Computed values

amorphous In-Ga-Zn-O (In:Ga:Zn = 3:1:1), nearest metal to an H on metal at an O vacancy holding one H (charge -1; with two electrons trapped on metals) | r2SCAN ΔSCF (remark: not checked against measurements; a learned potential made the glass; most sites may ionize in a larger cell; some sites include a lasting rearrangement of the glass; most sites are probably less stable than at charge +1) | scatter (1σ) of the core-level Ga 2p binding-energy shift (over 5 sites where that is Ga) 0.26 eV | scatter (1σ) of the core-level In 3d binding-energy shift (over 11 sites where that is In) 0.19 eV
amorphous In-Ga oxide (In:Ga = 1:5), metal with a share of the trapped electrons at interstitial H (charge -1; with two electrons trapped on metals) | HSE06 ΔSCF on r2SCAN geometries (remark: not checked against measurements; a learned potential made the glass; some sites may ionize in a larger cell; some sites aren't minima in HSE06; most sites include a lasting rearrangement of the glass; most sites are probably less stable than at charge +1) | scatter (1σ) of the core-level Ga 2p binding-energy shift (over 35 sites where that is Ga) 0.27 eV